{"formula": "Ta substituting for Ni at the Σ3 (112)[1-10] symmetric tilt grain boundary in CsCl-type NiAl", "case": "one solute atom per 0.80 nm²", "xc": "RPBE", "remark": "not checked against measurements", "E_seg at the most stable segregation site, relative to a substitutional site in bulk NiAl (negative if bound) [eV]": -0.82}